Formula, Space group, Method, Long-wavelength index of refraction, Electronic part of the relative permittivity (ε_el), Real refractive index (589 nm), Zero-frequency electronic birefringence Δn(0), Birefringence at a wavelength of 589 nm, Abbe number
SrHfO3, Pnma, r2SCAN shifted to the HSE06 gap, 1.95, 3.81, 1.98, 0.009, 0.010, 45
K3ReO2(CN)4, P-1, r2SCAN shifted to the HSE06 gap, 1.71, 2.93, 1.75, 0.120, 0.152, 26